Relaxed structures from a DFT study of C on B's site next to C on B's site in BN (P63/mmc); at the measured lattice

They can include metastable forms, forms that only their symmetry keeps from distorting, and reference structures, such as a clean host or a free molecule. Many lattices were held, and may come from another functional. Learned potentials proposed many of the starting structures, and made any amorphous part.

A supercell with the defect (46 B, 2 C and 48 N atoms, charge +1, net moment 1 μB), relaxed in r2SCAN:
96
Lattice="7.512 0 6.661 -7.512 0 6.661 0 -8.6741 -6.661" pbc="T T T"
N -1.243 -7.95 -4.994
B 0.016 -7.224 -4.995
B -3.763 -7.949 -1.664
B -1.259 -7.949 -1.667
B 1.245 -7.949 -1.67
B 3.749 -7.949 -1.67
N -2.51 -7.225 -1.659
N -0.006 -7.226 -1.665
N 2.498 -7.225 -1.667
B -2.511 -5.78 -1.667
B -0.007 -5.78 -1.671
B 2.497 -5.78 -1.668
N -1.258 -5.057 -1.664
N 1.246 -5.057 -1.661
B 1.245 -3.611 -1.666
N -0.006 -2.889 -1.664
N -6.238 -7.947 1.666
N -3.712 -7.926 1.666
N -1.197 -7.913 1.665
N 1.208 -7.891 1.665
N 3.75 -7.944 1.666
B -4.985 -7.218 1.666
B -2.47 -7.205 1.666
C -0.003 -7.194 1.665
B 2.506 -7.207 1.666
B 5.016 -7.223 1.667
N -4.975 -5.772 1.666
N -0.04 -5.802 1.664
N 2.502 -5.77 1.666
N 5.018 -5.776 1.666
N -2.449 -5.748 1.666
B -6.239 -5.051 1.666
C -1.229 -5.074 1.665
B -3.737 -5.035 1.666
B 1.276 -5.044 1.665
B 3.776 -5.044 1.666
N -1.226 -3.676 1.665
N -3.746 -3.599 1.665
N 1.263 -3.62 1.666
N 3.774 -3.601 1.666
B -2.493 -2.904 1.665
B 0.019 -2.901 1.666
B 2.529 -2.88 1.666
N -2.486 -1.458 1.666
N 0.009 -1.459 1.666
N 2.526 -1.435 1.666
B -1.238 -0.723 1.666
B 1.268 -0.721 1.666
B -1.259 -7.949 4.994
B 1.245 -7.949 4.997
N -2.51 -7.225 4.986
N -0.006 -7.226 4.992
N 2.498 -7.225 4.995
B -2.511 -5.78 4.994
B -0.007 -5.78 4.997
B 2.497 -5.78 4.995
N -3.762 -5.057 4.993
N -1.258 -5.057 4.991
N 1.246 -5.057 4.987
N 3.75 -5.057 4.995
B -3.763 -3.611 4.994
B -1.259 -3.611 4.995
B 1.245 -3.611 4.993
B 3.749 -3.611 4.993
B 6.253 -3.611 4.993
N -5.014 -2.888 4.996
N -2.51 -2.888 4.992
N -0.006 -2.889 4.991
N 2.498 -2.888 4.992
N 5.002 -2.889 4.996
B -5.015 -1.443 4.995
B -2.511 -1.443 4.995
B -0.007 -1.443 4.992
B 2.497 -1.443 4.993
B 5.001 -1.443 4.994
N -3.762 -0.72 4.996
N -1.258 -0.72 4.996
N 1.246 -0.72 4.995
N 3.75 -0.72 4.992
N 6.254 -0.72 4.993
N 0.019 -5.776 8.327
B -1.235 -5.053 8.327
N -1.236 -3.604 8.327
N 1.268 -3.603 8.326
B -2.48 -2.875 8.327
B 0.016 -2.885 8.327
B 2.507 -2.869 8.326
N -2.477 -1.42 8.327
N 0.015 -1.431 8.327
N 2.502 -1.415 8.326
B -3.73 -0.707 8.327
B -1.221 -0.709 8.327
B 1.244 -0.698 8.326
B 3.768 -0.719 8.327
B -0.007 -1.443 11.656
N 1.246 -0.72 11.654

A supercell with the defect (46 B, 2 C and 48 N atoms, charge +1, net moment 1 μB), relaxed in HSE06:
96
Lattice="7.512 0 6.661 -7.512 0 6.661 0 -8.6741 -6.661" pbc="T T T"
N -1.242 -7.951 -4.996
B 0.017 -7.225 -4.996
B -3.764 -7.948 -1.666
B -1.26 -7.948 -1.67
B 1.244 -7.948 -1.671
B 3.748 -7.948 -1.668
N -2.511 -7.224 -1.661
N -0.007 -7.225 -1.667
N 2.497 -7.224 -1.667
B -2.512 -5.779 -1.669
B -0.008 -5.779 -1.673
B 2.496 -5.779 -1.667
N -1.259 -5.056 -1.666
N 1.245 -5.056 -1.661
B 1.244 -3.61 -1.666
N -0.007 -2.888 -1.664
N -6.237 -7.949 1.665
N -3.711 -7.926 1.665
N -1.194 -7.912 1.665
N 1.206 -7.889 1.665
N 3.75 -7.945 1.666
B -4.983 -7.219 1.665
B -2.468 -7.205 1.665
C -0.003 -7.192 1.665
B 2.505 -7.208 1.666
B 5.017 -7.224 1.666
N -4.974 -5.773 1.665
N -0.043 -5.805 1.665
N 2.503 -5.771 1.666
N 5.019 -5.776 1.666
N -2.446 -5.748 1.665
B -6.237 -5.052 1.665
C -1.226 -5.077 1.665
B -3.734 -5.036 1.665
B 1.276 -5.046 1.665
B 3.777 -5.045 1.666
N -1.225 -3.681 1.665
N -3.745 -3.6 1.665
N 1.264 -3.622 1.665
N 3.775 -3.602 1.665
B -2.491 -2.907 1.665
B 0.019 -2.904 1.665
B 2.53 -2.881 1.665
N -2.485 -1.459 1.665
N 0.01 -1.461 1.665
N 2.527 -1.437 1.665
B -1.237 -0.724 1.665
B 1.269 -0.723 1.665
B -1.26 -7.948 4.998
B 1.244 -7.948 4.999
N -2.511 -7.224 4.989
N -0.007 -7.225 4.996
N 2.497 -7.224 4.995
B -2.512 -5.779 4.997
B -0.008 -5.779 5.001
B 2.496 -5.779 4.995
N -3.763 -5.056 4.995
N -1.259 -5.056 4.995
N 1.245 -5.056 4.99
N 3.749 -5.056 4.994
B -3.764 -3.61 4.995
B -1.26 -3.61 4.997
B 1.244 -3.61 4.994
B 3.748 -3.61 4.993
B 6.252 -3.61 4.992
N -5.015 -2.887 4.996
N -2.511 -2.888 4.993
N -0.007 -2.888 4.992
N 2.497 -2.887 4.993
N 5.001 -2.888 4.996
B -5.016 -1.442 4.996
B -2.512 -1.442 4.994
B -0.008 -1.442 4.992
B 2.496 -1.442 4.993
B 5 -1.442 4.995
N -3.763 -0.719 4.995
N -1.259 -0.719 4.995
N 1.245 -0.719 4.994
N 3.749 -0.719 4.993
N 6.253 -0.719 4.994
N 0.021 -5.777 8.326
B -1.233 -5.054 8.326
N -1.235 -3.604 8.326
N 1.269 -3.603 8.326
B -2.479 -2.875 8.326
B 0.017 -2.885 8.327
B 2.508 -2.869 8.326
N -2.475 -1.42 8.326
N 0.016 -1.431 8.326
N 2.503 -1.415 8.327
B -3.729 -0.708 8.326
B -1.22 -0.708 8.326
B 1.245 -0.696 8.326
B 3.769 -0.72 8.327
B -0.008 -1.442 11.657
N 1.245 -0.719 11.655

A supercell with the defect (46 B, 2 C and 48 N atoms, charge +1, net moment 1 μB), relaxed in PBEsol:
96
Lattice="7.512 0 6.661 -7.512 0 6.661 0 -8.6741 -6.661" pbc="T T T"
N -1.24 -7.95 -4.995
B 0.019 -7.224 -4.995
B -3.766 -7.949 -1.663
B -1.262 -7.949 -1.666
B 1.242 -7.949 -1.67
B 3.746 -7.949 -1.671
N -2.513 -7.225 -1.657
N -0.009 -7.226 -1.664
N 2.495 -7.225 -1.669
B -2.514 -5.78 -1.665
B -0.01 -5.78 -1.67
B 2.494 -5.78 -1.669
N -1.261 -5.057 -1.661
N 1.243 -5.057 -1.661
B 1.242 -3.611 -1.665
N -0.009 -2.889 -1.662
N -6.235 -7.947 1.665
N -3.709 -7.925 1.666
N -1.191 -7.911 1.666
N 1.208 -7.888 1.665
N 3.753 -7.944 1.666
B -4.982 -7.218 1.665
B -2.466 -7.204 1.666
C 0.001 -7.193 1.665
B 2.508 -7.208 1.666
B 5.018 -7.223 1.666
N -4.972 -5.773 1.666
N -0.038 -5.802 1.665
N 2.505 -5.77 1.666
N 5.02 -5.775 1.666
N -2.443 -5.746 1.666
B -6.235 -5.051 1.666
C -1.226 -5.074 1.665
B -3.732 -5.036 1.666
B 1.275 -5.047 1.665
B 3.777 -5.045 1.666
N -1.223 -3.68 1.665
N -3.743 -3.599 1.665
N 1.265 -3.621 1.666
N 3.776 -3.601 1.666
B -2.487 -2.905 1.665
B 0.021 -2.902 1.665
B 2.53 -2.88 1.666
N -2.482 -1.458 1.666
N 0.011 -1.459 1.665
N 2.528 -1.435 1.666
B -1.235 -0.722 1.666
B 1.27 -0.722 1.665
B -1.262 -7.949 4.993
B 1.242 -7.949 4.997
N -2.513 -7.225 4.984
N -0.009 -7.226 4.991
N 2.495 -7.225 4.996
B -2.514 -5.78 4.992
B -0.01 -5.78 4.996
B 2.494 -5.78 4.996
N -3.765 -5.057 4.992
N -1.261 -5.057 4.989
N 1.243 -5.057 4.988
N 3.747 -5.057 4.996
B -3.766 -3.611 4.994
B -1.262 -3.611 4.993
B 1.242 -3.611 4.992
B 3.746 -3.611 4.994
B 6.25 -3.611 4.995
N -5.017 -2.888 4.996
N -2.513 -2.889 4.991
N -0.009 -2.889 4.989
N 2.495 -2.888 4.992
N 4.999 -2.889 4.997
B -5.018 -1.443 4.996
B -2.514 -1.443 4.995
B -0.01 -1.443 4.992
B 2.494 -1.443 4.992
B 4.998 -1.443 4.994
N -3.765 -0.72 4.997
N -1.261 -0.72 4.996
N 1.243 -0.72 4.994
N 3.747 -0.72 4.991
N 6.251 -0.72 4.992
N 0.022 -5.776 8.327
B -1.232 -5.053 8.327
N -1.234 -3.603 8.327
N 1.271 -3.602 8.326
B -2.478 -2.874 8.327
B 0.019 -2.884 8.327
B 2.511 -2.868 8.326
N -2.474 -1.419 8.326
N 0.018 -1.431 8.326
N 2.505 -1.414 8.326
B -3.728 -0.707 8.327
B -1.218 -0.706 8.326
B 1.248 -0.695 8.326
B 3.772 -0.719 8.327
B -0.01 -1.443 11.657
N 1.243 -0.72 11.655

A supercell with the defect (46 B, 2 C and 48 N atoms, charge +1, net moment 1 μB), relaxed in RPBE:
96
Lattice="7.512 0 6.661 -7.512 0 6.661 0 -8.6741 -6.661" pbc="T T T"
N -1.241 -7.95 -4.995
B 0.017 -7.224 -4.995
B -3.764 -7.948 -1.664
B -1.26 -7.948 -1.669
B 1.244 -7.948 -1.671
B 3.748 -7.948 -1.669
N -2.511 -7.225 -1.66
N -0.007 -7.225 -1.668
N 2.497 -7.225 -1.668
B -2.513 -5.779 -1.668
B -0.009 -5.779 -1.673
B 2.496 -5.779 -1.668
N -1.26 -5.056 -1.667
N 1.244 -5.056 -1.662
B 1.244 -3.61 -1.666
N -0.008 -2.888 -1.664
N -6.237 -7.948 1.665
N -3.711 -7.927 1.665
N -1.195 -7.914 1.665
N 1.21 -7.892 1.665
N 3.752 -7.945 1.666
B -4.984 -7.219 1.665
B -2.469 -7.205 1.665
C 0 -7.195 1.665
B 2.508 -7.209 1.665
B 5.017 -7.224 1.666
N -4.974 -5.774 1.666
N -0.037 -5.801 1.665
N 2.504 -5.771 1.665
N 5.019 -5.776 1.666
N -2.448 -5.748 1.665
B -6.237 -5.052 1.665
C -1.228 -5.073 1.665
B -3.735 -5.036 1.666
B 1.275 -5.047 1.665
B 3.777 -5.045 1.666
N -1.225 -3.676 1.665
N -3.745 -3.6 1.665
N 1.265 -3.621 1.665
N 3.775 -3.602 1.666
B -2.49 -2.904 1.665
B 0.02 -2.901 1.665
B 2.529 -2.881 1.665
N -2.484 -1.458 1.665
N 0.01 -1.459 1.665
N 2.527 -1.436 1.665
B -1.237 -0.723 1.665
B 1.269 -0.722 1.665
B -1.26 -7.948 4.997
B 1.244 -7.948 5
N -2.511 -7.225 4.988
N -0.008 -7.225 4.996
N 2.497 -7.225 4.996
B -2.513 -5.779 4.997
B -0.009 -5.779 5.002
B 2.496 -5.779 4.996
N -3.764 -5.056 4.994
N -1.26 -5.056 4.995
N 1.244 -5.056 4.99
N 3.748 -5.056 4.995
B -3.765 -3.61 4.995
B -1.261 -3.61 4.997
B 1.244 -3.61 4.994
B 3.747 -3.61 4.993
B 6.251 -3.61 4.992
N -5.016 -2.887 4.996
N -2.512 -2.888 4.993
N -0.008 -2.888 4.991
N 2.496 -2.888 4.993
N 5.001 -2.888 4.996
B -5.016 -1.442 4.996
B -2.512 -1.442 4.995
B -0.008 -1.442 4.992
B 2.496 -1.442 4.993
B 5 -1.442 4.994
N -3.763 -0.719 4.996
N -1.259 -0.719 4.995
N 1.245 -0.719 4.994
N 3.749 -0.719 4.992
N 6.253 -0.719 4.994
N 0.021 -5.777 8.327
B -1.233 -5.054 8.327
N -1.235 -3.604 8.327
N 1.269 -3.603 8.326
B -2.479 -2.875 8.326
B 0.018 -2.886 8.327
B 2.509 -2.869 8.326
N -2.476 -1.421 8.326
N 0.017 -1.432 8.326
N 2.504 -1.415 8.326
B -3.729 -0.708 8.326
B -1.22 -0.709 8.326
B 1.247 -0.697 8.326
B 3.77 -0.72 8.326
B -0.008 -1.442 11.657
N 1.245 -0.719 11.656
